DFT results

[r2SCAN] LiLaTc2O6 in R32, #155: ΔHf = -2.3 eV atom⁻¹
[r2SCAN] aluminium oxychloride in Pca21, #29: net magnetization = 0.0 μB per atom
[r2SCAN] Mn6AlB2 in I4/mcm, #140: atomic volume = 11 Å³ per atom
[r2SCAN] AgCuF5 in C2/c: net magnetization = 0.0 μB per atom
[r2SCAN] K2NaMnF6 in I4/mmm: atomic volume = 14 Å³ per atom
[r²SCAN+rVV10] Th2N2Po in I4/mmm: net magnetization = 0.0 μB per atom
[HSE06] LiYSe2 in R-3m, #166: net magnetization = 0.0 μB per atom
[r²SCAN+rVV10] ordered ZnTe0.75S0.25 in Pmn21, #31: ΔHf = -0.6 eV atom⁻¹
[PBE] NaSiH3 in R3m: calculated lowest direct bandgap = 2.57 eV
[r2SCAN] antiperovskite Cr3GaN, without spin polarization: atomic volume = 11 Å³ per atom
[HSE06] RbCdZrF7 in Cmcm, #63: calculated E_gap = 7.5 eV
[r²SCAN+rVV10] RbLiMnTe2 in I-4m2: net magnetization = 0.0 μB per atom